[r2SCAN on HSE06 geometries] 2H-aluminum nitride, Al-on-N antisite, charge +1, spin 3/2, about C3v symmetry, nucleus: N with 4 Al at 1.86 to 1.91 Å, 3.19 Å from the atom with the most spin, mean of 6 alike (remark: the sign means little, as η is near 1): ¹⁴N NQCC = -0.33 MHz